wurtzite ZnO alloyed with Mg at 16.7% of the cation sites, (0001)-oriented film at +2% biaxial strain, single Zn40Mg8O48 special quasirandom structure
functional: r²SCAN+rVV10
remark: this method missed its lab check
optical permittivity perpendicular to c: 4.01
optical permittivity along c: 4.03

wurtzite AlN with Si on 6.25% of the cation sites and compensating vacancies on 2.08% of the cation sites, (0001) film at -1% biaxial strain, one quasi-random Al44Si3N48 cell
functional: DFT (LDA)
remark: the same calculation in r2SCAN+rVV10 missed its lab check
optical permittivity perpendicular to c: 4.45
optical permittivity along c: 4.69

wurtzite AlN alloyed with La at 33.3% of the cation sites, (0001)-oriented film at -1% biaxial strain, single Al32La16N48 special quasirandom structure
functional: DFT (r2SCAN)
remark: the same calculation in r2SCAN+rVV10 missed its lab check
optical permittivity perpendicular to c: 5.98
optical permittivity along c: 5.99

wurtzite GaN with Mg on 8.33% of the cation sites and Zr on 8.33% of the cation sites, stress-free, one quasi-random Ga40Mg4Zr4N48 cell
functional: r²SCAN+rVV10
remark: this method missed its lab check
optical permittivity perpendicular to c: 5.60
optical permittivity along c: 5.77

w-AlN with 6.25% Hf and 2.08% compensating vacancies on the cation sublattice, (0001)-oriented film at 0% biaxial strain, single Al44Hf3N48 special quasirandom structure
functional: DFT-PBEsol
remark: the same calculation in r2SCAN+rVV10 missed its lab check
optical permittivity perpendicular to c: 4.78
optical permittivity along c: 5.02

wurtzite AlN alloyed with Sc at 8.33% of the cation sites, σ = 0, single SQS configuration, Al44Sc4N48
functional: DFT (r2SCAN)
remark: the same calculation in r2SCAN+rVV10 missed its lab check
optical permittivity perpendicular to c: 4.38
optical permittivity along c: 4.58

wurtzite-structure AlN containing 4.17 at.% calcium and 4.17 at.% zirconium relative to total cations, σ = 0, single SQS configuration, Al44Ca2Zr2N48
functional: DFT (r2SCAN)
remark: the same calculation in r2SCAN+rVV10 missed its lab check
optical permittivity perpendicular to c: 4.41
optical permittivity along c: 4.62

wurtzite Al0.75Sc0.25N with La on 8.33% of the cation sites, (0001) film at +1% biaxial strain, one quasi-random Al32Sc12La4N48 cell
functional: DFT-PBEsol
remark: the same calculation in r2SCAN+rVV10 missed its lab check
optical permittivity perpendicular to c: 5.79
optical permittivity along c: 5.99